First-principles data

interstitial S atom beneath the PtSi(011) surface with Si termination, axes b < a < c, 1.3 S atoms/nm², most stable site up to 2.37 Å deep; rev-vdW-DF2 (remark: a host atom moved far off its site; metastable, as a structure with a displaced host atom lies lower); maximum displacement of the host atoms 1.23 angstrom; energy penalty for host lattice deformation 3.39 eV